Simulation summary

Compound  Space group  System  Method  Remark  Result
BaSrHg2P2  P-3m1  -  MACE-MPA-0 (machine-learned potential)  without LO-TO splitting  top zone-centre optical mode 173 cm⁻¹
C6H2B2Br2Se4  P-1  on the lattice of C6H2B2Cl2Se4  r²SCAN+D3(BJ)  -  mean nearest-neighbour distance 1.565 angstrom; first-shell ⟨d⟩ at the Br site 1.894 angstrom